First-principles data

ordered In1.5Al0.5O3 (Cm) was studied in GGA-PBEsol (remark: doubtful), where its hole mass (harmonic mean over directions) equals 8.497 m_e.
Zn2Sn3O8 (zinc tin oxide) (P63mc) was studied in GGA-PBEsol (remark: doubtful), where its hole mass (harmonic mean over directions) equals 3.106 m_e.
Within PBEsol+D3(BJ), LaBi2O4Cl (P4/mmm) (shear strain of +2.25% between the [110] and [001] directions) (remark: doubtful) is found to have a hole mass (harmonic mean over directions) of 0.979 m_e.
K2PdC2 (potassium palladium carbide) (P-3m1) (-1.5% (10-10) biaxial strain) was studied in r²SCAN (remark: doubtful), where its hole mass (harmonic mean over directions) equals 0.695 m_e.
La3Ti2N3O4 (I-4m2) (-4.5% biaxial strain in the (001) plane) was studied in GGA-PBEsol, where its hole mass (harmonic mean over directions) equals 0.757 m_e, its energy relative to the unstrained cell equals 57.01 meV/atom and its mean in-plane stress, positive in tension equals -15.85 GPa.
Ge3Sn3N8 (Pm) was studied in optB88-vdW (remark: doubtful: the gap is so narrow that the bands may be inverted), where its hole mass (harmonic mean over directions) equals 1.386 m_e.
Within rSCAN, CdAl4O7 (cadmium aluminum oxide) (C2/c) (uniaxial strain ε = +1.2% along [100]) (remark: doubtful) is found to have a hole mass (harmonic mean over directions) of 1.603 m_e.
zinc-blende SnC was studied in LDA (VWN), where its hole mass (harmonic mean over directions) equals 0.183 m_e.
Within DFT-LDA, In3Ga2P3As2 (Imm2) is found to have a hole mass (harmonic mean over directions) of 0.079 m_e.
B-Nb2O5 (C2/c) (-1% uniaxial strain along [100]) was studied in GGA-PBEsol (remark: doubtful), where its hole mass (harmonic mean over directions) equals 3.249 m_e.
Pb3CdS4 (lead cadmium sulfide) (Pmmm) ((001)-plane biaxial strain: +2%, cell clamped out of plane) was studied in GGA-PBE (remark: doubtful: the gap is so narrow that the bands may be inverted), where its hole mass (harmonic mean over directions) equals 0.134 m_e.
Within GGA-PBEsol, Pb3Zn2S3Se2 (R3m) is found to have a hole mass (harmonic mean over directions) of 0.649 m_e.